formula; symmetry; theory; static dielectric constant κ
orthorhombic sodium ozonide; #44; r²SCAN and HSE06; 4.5
tetragonal Na5Tm4Si4O16F; #82; r²SCAN; 11.3